DFT results

MgNd2CoCd [P4/mmm] | DFT (PBEsol) | enthalpy of formation: -0.14 eV atom⁻¹
Sc$_2$Co$_3$Ir$_3$B$_4$ [P6/mmm], (1,1) superlattice | mBEEF (remark: doubtful: it includes the strain energy of another functional's geometry) | enthalpy of formation: -0.54 eV atom⁻¹
NiAs-type IrSn [P63/mmc] | revTPSS | enthalpy of formation: -0.22 eV atom⁻¹
Fe$_6$AlCd [Pm$\bar{3}$], (1,1) superlattice | DFT-LDA | enthalpy of formation: 0.14 eV atom⁻¹
NbSeSH [R3m], (1,1) superlattice | rVV10 | enthalpy of formation: -0.83 eV atom⁻¹
PdPbSe [Pca21] | WC (remark: doubtful: it includes the strain energy of another functional's geometry) | enthalpy of formation: -0.36 eV atom⁻¹
TaNbNi$_3$ [P2$_1$/m], (2,2) superlattice | MACE-MPA-0 (machine-learned potential) | enthalpy of formation: -0.25 eV atom⁻¹
Cu4SnGeS6 [P1], 2 + 2 superlattice | DFT (PBEsol) | enthalpy of formation: -0.36 eV atom⁻¹
Ca$_2$Mg$_2$TaNbN$_6$ [P1], (2,2) superlattice | MS-B86bl (remark: doubtful: it includes the strain energy of another functional's geometry) | enthalpy of formation: -0.96 eV atom⁻¹
NiPt$_2$Zn [P4/mmm] | PET-OMat-S (machine-learned potential) | enthalpy of formation: -0.32 eV atom⁻¹
Fe4Pt6CoNi [P4/mmm], 2 + 2 superlattice | r2SCAN meta-GGA | enthalpy of formation: -0.27 eV atom⁻¹
Sc4ZrTiO2 [P-3m1], 2 + 2 superlattice | HSE06 hybrid DFT (remark: doubtful: it includes the strain energy of another functional's geometry) | enthalpy of formation: -1.50 eV atom⁻¹